PtTaTiW (P4mm, no. 99)
functional: AM05
ΔHf: -0.43 eV/atom

Ag4Au3CuSb4 (I-42m, no. 121)
functional: HISS
atomic volume: 20.7 Å³ per atom